Calculated properties

With a mean-field microkinetic model on r2SCAN+rVV10//rev-vdW-DF2 (worse than guessing on published processes), we obtain for the thermal ALD cycle Ru3(CO)12 → purge → AlH(CH3)2 → purge for RuAl on the Al-terminated (100) surface of RuAl (doses: 10 Pa for 2 s then 100 Pa for 10 s, with 5 s purges) (remark: this model missed its lab check; growth from the precursor alone may be false; the model has no sink for the precursor's carbon, so any that stays limits growth; some by-products' volatility is assumed; the cycles deposit an excess of the co-reactant's metal, with solid Al2O3 favoured; the co-reactant alone keeps depositing its own metal) a net per-cycle Al growth at 400 °C of 41 atoms/nm² and a net per-cycle Ru growth at 400 °C of 0.00 atoms/nm².
Calculations on thermal ALD of TiAl on Al-terminated γ-TiAl(110) from Ti(N(CH3)2)3Cp, then Al(N(CH3)2)3, then H2 (doses: 10 Pa for 2 s then 100 Pa for 10 s then 100 Pa for 10 s, with 5 s purges) with a mean-field microkinetic model on RPBE//rev-vdW-DF2 (worse than guessing on published processes) (remark: this model missed its lab check; the model has no sink for the precursor's carbon, so any that stays limits growth; saturation is unsure, as dense layers rebuild the surface; no growth of TiAl, with solid TiC favoured; that may be false, as this functional puts deposition too far uphill; not yet steady) yield a net per-cycle Al growth at 400 °C of 0.046 atoms/nm² and a net per-cycle Ti growth at 400 °C of 0.00 atoms/nm².
With a mean-field microkinetic model on RPBE//rev-vdW-DF2 (worse than guessing on published processes), we obtain for the thermal ALD cycle TaF5 → purge → AlH(CH3)2 → purge for Al3Ta on the Al-terminated (110) surface of Al3Ta (doses: 10 Pa for 2 s then 100 Pa for 10 s, with 5 s purges) (remark: this model missed its lab check; growth; the amount may depend on the film's assumed reach; the co-reactant alone keeps depositing its own metal) a net per-cycle Al growth at 300 °C of 45 atoms/nm² and a net per-cycle Ta growth at 300 °C of 15 atoms/nm².
Calculations on the Al3Ti film grown by thermal ALD from successive TiCl4, AlI3 and H2 exposures, in that order, on Al-terminated Al3Ti(110) (doses: 10 Pa for 2 s then 100 Pa for 10 s then 100 Pa for 10 s, with 5 s purges) with a mean-field microkinetic model on r2SCAN+rVV10//rev-vdW-DF2 (worse than guessing on published processes) (remark: this model missed its lab check; etching; that may be false, as this functional puts deposition too far uphill; the amount may depend on the film's assumed reach) yield a net per-cycle Al growth at 300 °C of -11 atoms/nm², a net per-cycle Ti growth at 300 °C of -3.8 atoms/nm², a net per-cycle Al growth at 400 °C of -11 atoms/nm² and a net per-cycle Ti growth at 400 °C of -3.8 atoms/nm².
Calculations on thermal ALD of CuAl2 on Al-terminated θ-CuAl2(001) from Cu(hfac)2, then Al(CH3CH(CH2)CH3)3 (doses: 10 Pa for 2 s then 100 Pa for 10 s, with 5 s purges, hfac: hexafluoroacetylacetonate) with a mean-field microkinetic model on optB88-vdW//rev-vdW-DF2 (worse than guessing on published processes) (remark: this model missed its lab check; the precursor already loosens a ligand as it lands; the model has no sink for the precursor's carbon, so any that stays limits growth; saturation is unsure, as dense layers rebuild the surface; no growth of CuAl2, with solid C favoured; that may be false, as this functional puts deposition too far uphill; the co-reactant alone keeps depositing its own metal) yield a net per-cycle Al growth at 300 °C of 0.00 atoms/nm², a net per-cycle Cu growth at 300 °C of 0.00 atoms/nm², a net per-cycle Al growth at 400 °C of 0.00 atoms/nm² and a net per-cycle Cu growth at 400 °C of 0.00 atoms/nm².
Calculations on thermal ALD of CoAl on Al/Co-terminated CoAl(110) from Co(acac)2, then AlCl3, then H2 (doses: 10 Pa for 2 s then 100 Pa for 10 s then 100 Pa for 10 s, with 5 s purges, acac: acetylacetonate) with a mean-field microkinetic model on rev-vdW-DF2 (worse than guessing on published processes) (remark: this model missed its lab check; the model has no sink for the precursor's carbon, so any that stays limits growth; no growth of CoAl, with solid Al2O3 favoured; that may be false, as this functional puts deposition too far uphill) yield a net per-cycle Al growth at 100 °C of 0.00 atoms/nm², a net per-cycle Co growth at 100 °C of 0.00 atoms/nm², a net per-cycle Al growth at 200 °C of 0.00 atoms/nm² and a net per-cycle Co growth at 200 °C of 0.00 atoms/nm².
With a mean-field microkinetic model on rev-vdW-DF2 (worse than guessing on published processes), we obtain for thermal atomic layer deposition of NiAl from Ni(CH2CHCH2)2, followed by Al(CH3)2Cl and then H2, on the mixed Al/Ni-terminated NiAl(110) surface (doses: 10 Pa for 2 s then 100 Pa for 10 s then 100 Pa for 10 s, with 5 s purges) (remark: this model missed its lab check; growth from the precursor alone may be false; the model has no sink for the precursor's carbon, so any that stays limits growth; self-limited growth, off the film's composition, with solid C favoured; the amount may depend on the film's assumed reach) a net per-cycle Al growth at 400 °C of 4.1 atoms/nm² and a net per-cycle Ni growth at 400 °C of 2.0 atoms/nm².
Calculations on thermal ALD of Al3Sc on Al/Sc-terminated Al3Sc(111) from ScCp3, then Al(CH3)3 (doses: 10 Pa for 2 s then 100 Pa for 10 s, with 5 s purges) with a mean-field microkinetic model on RPBE//rev-vdW-DF2 (worse than guessing on published processes) (remark: this model missed its lab check; the precursor already loosens a ligand as it lands; the model has no sink for the precursor's carbon, so any that stays limits growth; no growth of Al3Sc, with solid C favoured; that may be false, as this functional puts deposition too far uphill; the co-reactant alone keeps depositing its own metal; not yet steady) yield a net per-cycle Al growth at 300 °C of 0.67 atoms/nm² and a net per-cycle Sc growth at 300 °C of 0.00 atoms/nm².
With a mean-field microkinetic model on optB88-vdW//rev-vdW-DF2 (worse than guessing on published processes), we obtain for thermal ALD of IrAl on Al/Ir-terminated IrAl(110) from Ir(Me-amd)(CO)2, then Al(N(CH3)2)3, then H2 (doses: 10 Pa for 2 s then 100 Pa for 10 s then 100 Pa for 10 s, with 5 s purges, Me-amd: N,N'-dimethylacetamidinate) (remark: this model missed its lab check; growth from the precursor alone may be false; the precursor already loosens a ligand as it lands; the model has no sink for the precursor's carbon, so any that stays limits growth; unlimited, CVD-like growth from an endless supply of gas, with solid C favoured) a net per-cycle Al growth at 400 °C of 560 atoms/nm² and a net per-cycle Ir growth at 400 °C of 550 atoms/nm².
With a mean-field microkinetic model on r2SCAN+rVV10//rev-vdW-DF2 (worse than guessing on published processes), we obtain for thermally activated (plasma-free) ALD of RhAl on RhAl(110) exposing both Al and Rh, half-cycles in the order RhH(PF3)4, Al(CH3)3 (doses: 10 Pa for 2 s then 100 Pa for 10 s, with 5 s purges) (remark: this model missed its lab check; growth from the precursor alone may be false; saturation is unsure, as dense layers rebuild the surface; unlimited, CVD-like growth from an endless supply of gas, off the film's composition, with solid C favoured; not yet steady) a net per-cycle Al growth at 300 °C of 0.61 atoms/nm² and a net per-cycle Rh growth at 300 °C of 0.24 atoms/nm².